Calculated properties

amorphous W80C20, melt-quenched by r²SCAN on PBEsol geometries (remark: a learned potential made the glass) → density of states at the Fermi level 0.52 states/(eV atom)
Pd2Al3 (P-3m1), randomly distributed substitutional Al on Pd sites, 6.0 per 100 lattice sites, or 15% of the Pd sites by LDA on PBEsol geometries → density of states at the Fermi level 0.22 states/(eV atom)
TiN (Fm-3m), free-standing (111) slab, 0.61 nm thick,, 5 atomic layers, both faces Ti-terminated by RPBE on rescaled r²SCAN geometries → density of states at the Fermi level 0.632 states/(eV atom)
RuSi (Pm-3m), randomly distributed substitutional Si on Ru sites, 2.8 per 100 lattice sites, or 6% of the Ru sites by LDA on PBEsol geometries → density of states at the Fermi level 0.23 states/(eV atom)